First-principles data

According to DFT-r2SCAN, NaCa$_{2}$Cu$_{3}$Sb$_{3}$ (P-6m2) has a ρ of 5.05 g/cc, an E$_{hull}$ (compound itself excluded from the hull) of 24 meV/atom, an E$_{coh}$ per atom of 3.33 eV atom⁻¹ and an electronic density of states at the Fermi level N(E$_{F}$) of 0.22 per eV per atom. According to r²SCAN+rVV10, HgCrO$_{4}$ (Imma) (spin-restricted) has a ρ of 6.24 g/cc and an E$_{coh}$ per atom of 3.96 eV atom⁻¹. Experimentally, HgCrO4 (monoclinic) has a density of 6.06 g/cm³ (298 K). At the r²SCAN+rVV10 level, KBa4Sb3O (I4/mcm) shows a ρ of 4.98 g/cc, an E$_{hull}$ (compound itself excluded from the hull) of -42 meV/atom and an E$_{coh}$ per atom of 3.92 eV atom⁻¹. At the DFT-r2SCAN level, Sc2InC (P63/mmc) shows a ρ of 4.85 g/cc, an E$_{coh}$ per atom of 5.20 eV atom⁻¹ and an electronic density of states at the Fermi level N(E$_{F}$) of 0.26 per eV per atom. At the DFT-PBEsol level, Nb3BN (Cmcm) shows a ρ of 8.09 g/cc and an electronic density of states at the Fermi level N(E$_{F}$) of 0.40 per eV per atom. According to r²SCAN+rVV10, CsAmCl3 (P4/mbm) has a ρ of 4.71 g/cc, an E$_{hull}$ (compound itself excluded from the hull) of 24 meV/atom and an E$_{coh}$ per atom of 3.93 eV atom⁻¹. At the r²SCAN+U level, Eu$_{2}$CuCoO$_{6}$ (C2/m) shows a ρ of 7.80 g/cc, an E$_{hull}$ (compound itself excluded from the hull) of 50 meV/atom and an electronic density of states at the Fermi level N(E$_{F}$) of 0.37 per eV per atom. At the r²SCAN+rVV10 level, Ba$_{4}$SbAsO (I4mm) shows a ρ of 5.24 g/cc, an E$_{hull}$ (compound itself excluded from the hull) of -5 meV/atom and an E$_{coh}$ per atom of 4.33 eV atom⁻¹.